At the PBEsol on HSE06 geometries level, a divacancy (V2) in Si-I (charge -1, spin 1/2, about Cs symmetry, nucleus: Si with 3 Si at 2.34 to 2.35 Å, 5.89 Å from the atom with the most spin) (remark: the ground state is unsure; may not be the lowest state of this charge; another electronic state than HSE06's; may be spin-contaminated; not the lowest state that a search found; the isotropic part lacks core polarization) shows an isotropic ²⁹Si hyperfine coupling a of 12.0 MHz and an axial ²⁹Si hyperfine coupling b (A∥ = a + 2b) of 1.57 MHz.